First-principles data

At the DFT-r2SCAN level, the F dopant at the O site of amorphous Ga-Zn-O with cation ratio Ga:Zn = 1:1 (oxygen position formerly bound to one gallium (1.89 Å) and three zinc atoms (1.94, 1.97, 2.05 Å)) (remark: a learned potential made the glass; not checked against measurements; one site in one model; includes a lasting rearrangement of the glass) shows a (+1/−1) transition level below the conduction band of -0.15 eV. According to DFT-r2SCAN, the N_O defect in amorphous InGaZnO4 (O site with d(O–Ga) = 1.82 Å and d(O–In) = 2.10, 2.11 Å in the defect-free cell) (remark: a learned potential made the glass; not checked against measurements, and a related check on crystals missed; a single hole may be bound too weakly; one site in one model) has a (+1/0) donor level below the conduction band of 1.23 eV and a (+1/0) donor level above the valence band of 0.02 eV. At the HSE06 (relaxed in HSE06) level, interstitial O in amorphous In-Ga-Zn-O with an In:Ga:Zn atomic ratio of 1:4:1 (at a site where it rests at charge 0 as a peroxide ion, with O bonded to Zn at 1.96 Å, Ga at 2.08 Å, and O bonded to Ga at 1.88 Å, Zn at 2.08 Å) (remark: a learned potential made the glass; not checked against measurements, and a related check on crystals missed; the RPA puts such levels lower in energy; one site in one model) shows a (0/−2) transition level below the conduction band of 0.85 eV. At the DFT-HSE06 level, an O vacancy in amorphous In-Ga-Zn oxide (In:Ga:Zn = 4:2:3) (mean over 4 sites with 3 In + 1 Zn around the O site) (remark: a learned potential made the glass; not checked against measurements; the RPA puts such levels lower in energy; leaves out sites that trap nothing; some of its traps are shallow in r2SCAN, and may ionise in a larger cell) shows a (+2/0) transition level below the conduction band of -0.37 eV, a thermodynamic transition level ε(+2/0) measured downwards from the CBM, after any downhill hop in each charge state of -0.41 eV and an ε(+2/0) referenced downward from E_CBM, both charge states constrained to one site of -0.04 eV. At the HISS level, F on O's site in amorphous In-Ga-Zn oxide (In:Ga:Zn = 2:1:2) (at an O site originally bonded to Ga at 1.90 Å, Zn at 2.05 Å, Zn at 2.05 Å, Zn at 2.05 Å) (remark: a learned potential made the glass; not checked against measurements; one site in one model; includes a lasting rearrangement of the glass) shows a (+1/−1) transition level below the conduction band of -0.97 eV. According to HISS, oxygen interstitial (O_i) in amorphous In-Ga oxide with In:Ga = 1:2 (site hosting a peroxide anion at net defect charge 0, cation–O distances 1.95 Å (Ga) and 2.18 Å (In) for one atom, 2.14 and 2.15 Å (both In) for the other) (remark: a learned potential made the glass; not checked against measurements, and a related check on crystals missed; one site in one model; includes a lasting rearrangement of the glass) has a (0/−2) transition level below the conduction band of 1.34 eV and a (0/−2) transition level above the valence band of 2.67 eV. At the DFT-HSE06 level, interstitial O in amorphous In-Ga-Zn-O with an In:Ga:Zn atomic ratio of 4:1:1 (at a site where it rests at charge 0 as a peroxide ion, with O bonded to In at 2.12 Å, Ga at 2.18 Å, and O bonded to Zn at 1.97 Å, In at 2.12 Å) (remark: a learned potential made the glass; not checked against measurements, and a related check on crystals missed; a single hole may be bound too weakly; one site in one model; includes a lasting rearrangement of the glass; a lower form of another sort isn't counted) shows a (0/−1) acceptor level below the conduction band of 0.75 eV, a (−1/−2) double acceptor level below the conduction band of 1.44 eV, a (0/−1) acceptor level above the valence band of 1.47 eV and a (−1/−2) double acceptor level above the valence band of 0.77 eV. According to DD-PBE0, an O2 molecule at an interstitial site in amorphous InGaZnO with an In:Ga:Zn ratio of 1:1:2 (site bordering a void, geometry at charge 0: spin-triplet O2, one O without metal bonds, the other with d(O–Zn) = 2.46 Å) (remark: a learned potential made the glass; not checked against measurements, and a related check on crystals missed; one site in one model) has a (0/−2) transition level below the conduction band of 0.78 eV, a (0/−1) acceptor level below the conduction band of 0.80 eV and a (−1/−2) double acceptor level below the conduction band of 0.75 eV. According to HISS, self-trapped holes (a peroxide at charge +2) in amorphous In-Ga-Zn oxide (In:Ga:Zn = 3:2:1) (on atoms within a few Å of an O site at the top of the valence band, originally bonded to Ga at 1.96 Å, Zn at 1.97 Å, Zn at 2.04 Å, In at 2.32 Å) (remark: a learned potential made the glass; not checked against measurements, and a related check on crystals missed; a single hole may be bound too weakly; one site in one model) has a (+2/+1) double donor level below the conduction band of 1.54 eV, a (+1/0) donor level below the conduction band of 2.08 eV, a (+2/+1) double donor level above the valence band of 1.89 eV and a (+1/0) donor level above the valence band of 1.36 eV. At the HISS level, oxygen vacancy (V_O) in a-In2O3 (sample #4, 180 atoms) (remark: a learned potential made the glass; not checked against measurements; corrected for the glass's own relaxation) shows a trap depth below E_C of the (+2/0) level, with the energetically preferred site taken for each charge of -0.62 eV. According to DD-PBE0, N on O's site in amorphous In-Ga oxide (In:Ga = 3:1) (at an O site originally bonded to Ga at 1.85 Å, In at 2.17 Å, In at 2.31 Å, In at 2.32 Å) (remark: a learned potential made the glass; not checked against measurements, and a related check on crystals missed; a single hole may be bound too weakly; one site in one model; includes a lasting rearrangement of the glass) has a (+1/0) donor level below the conduction band of 0.84 eV, a (0/−1) acceptor level below the conduction band of 1.05 eV, a (+1/0) donor level above the valence band of 2.15 eV and a (0/−1) acceptor level above the valence band of 1.94 eV. At the DFT-HSE06 level, hydrogen interstitial (H_i) in amorphous In-Ga oxide with In:Ga = 1:5 (sample #2, 180 atoms) (remark: a learned potential made the glass; not checked against measurements; the RPA puts such levels lower in energy) shows a conduction band minimum minus the (+1/-1) transition level from the lowest formation energy over sites in each charge state (only the hydride included for -1) of -0.42 eV and a trap depth below E_C of the (+1/-1) level, with the energetically preferred site taken for each charge of -0.11 eV. At the DFT-HSE06 level, self-trapped holes (a peroxide at charge +2) in amorphous In-Zn oxide (In:Zn = 1:5) (mean over sites at the top of the valence band) (remark: a learned potential made the glass; not checked against measurements, and a related check on crystals missed) shows a (+2/0) transition level below the conduction band of 1.40 eV and a (+2/0) transition level above the valence band of 0.64 eV. At the HISS level, the N dopant at the O site of amorphous Ga-Zn-O with cation ratio Ga:Zn = 1:5 (at an O position whose bonds to Zn were 1.93, 1.95, 1.95 and 2.02 Å long before the defect was created) (remark: a learned potential made the glass; not checked against measurements, and a related check on crystals missed; a single hole may be bound too weakly; one site in one model) shows a (+1/0) donor level below the conduction band of 1.99 eV, a (0/−1) acceptor level below the conduction band of 1.50 eV, a (+1/0) donor level above the valence band of 1.39 eV and a (0/−1) acceptor level above the valence band of 1.89 eV. At the DFT-HSE06 level, the N_O defect in a-In-Ga-Zn-O with a cation ratio of In:Ga:Zn = 2:1:3 (oxygen position formerly bound to one gallium (1.87 Å) and three zinc atoms (1.97, 2.02, 2.20 Å)) (remark: a learned potential made the glass; not checked against measurements, and a related check on crystals missed; a single hole may be bound too weakly; one site in one model) shows a (+1/0) donor level below the conduction band of 0.74 eV, a (0/−1) acceptor level below the conduction band of 0.78 eV, a (+1/0) donor level above the valence band of 1.49 eV and a (0/−1) acceptor level above the valence band of 1.45 eV. At the HISS level, interstitial O in amorphous In-Ga-Zn-O with an In:Ga:Zn atomic ratio of 1:2:1 (at a site where it rests at charge 0 as a peroxide ion, with O bonded to Zn at 2.08 Å, Ga at 2.17 Å, In at 2.22 Å, and O bonded to Ga at 2.12 Å, In at 2.18 Å) (remark: a learned potential made the glass; not checked against measurements, and a related check on crystals missed; one site in one model) shows a (0/−2) transition level below the conduction band of 1.66 eV and a (0/−2) transition level above the valence band of 1.84 eV.